DFT results

Task: estimate the r²SCAN result for Mg6Ni5Rh (Cmmm, no. 65).
Answer: magnetisation 0.023 T and spin polarisation at Fermi level 24 %

Q: What does r2SCAN+U give for NpPuO4 (R-3m)?
A: The magnetisation is 1.02 T.

Task: estimate the r²SCAN result for Fe7Al3H2 (Cmmm, no. 65).
Answer: magnetisation 1.56 T and spin polarisation at Fermi level -32 %

Q: What does r²SCAN give for Na2TcO4 (Fd-3m, no. 227)?
A: The magnetisation is 0.13 T and the spin polarisation at Fermi level is 100 %.

Q: What does r²SCAN give for CoPdZn2 (P4/mmm, no. 123)?
A: The magnetisation is 0.34 T and the spin polarisation at Fermi level is 16 %.

Task: estimate the r2SCAN+U result for Sr2Co3O8 (P-1, no. 2).
Answer: magnetisation 0.075 T

Q: What does r²SCAN give for Ce3Ni2Sn7 (Cmmm, no. 65)?
A: The magnetisation is 0.032 T and the spin polarisation at Fermi level is 14 %.

Q: What does r2SCAN+U give for Ba6La2Fe4O15 (Cc, no. 9)?
A: The magnetisation is 0.27 T.

Task: estimate the r2SCAN+U+rVV10 result for Ag2VCl6 (P21/c, no. 14).
Answer: magnetisation 0.061 T

Q: What does r²SCAN give for SrNi2Cu (R3m, no. 160)?
A: The magnetisation is 0.094 T and the spin polarisation at Fermi level is -17 %.

Task: estimate the r2SCAN+U result for Co3OF5 (Cm, no. 8).
Answer: magnetisation 0.11 T

Q: What does r2SCAN+rVV10 give for KPu2Br8 (P-1)?
A: The magnetisation is 0.27 T and the spin polarisation at Fermi level is 100 %.

Q: What does r²SCAN give for Co5Pt (Amm2)?
A: The magnetisation is 1.60 T and the spin polarisation at Fermi level is -66 %.

Q: What does r²SCAN give for Fe4Co (C2/m, no. 12)?
A: The magnetisation is 2.52 T and the spin polarisation at Fermi level is -41 %.

Task: estimate the r²SCAN result for Ba3Co4Sn16 (I4/mmm, no. 139).
Answer: magnetisation 0.021 T and spin polarisation at Fermi level 9 %

Task: estimate the r²SCAN result for Co13Pt3 (P-6m2, no. 187).
Answer: magnetisation 1.59 T and spin polarisation at Fermi level -68 %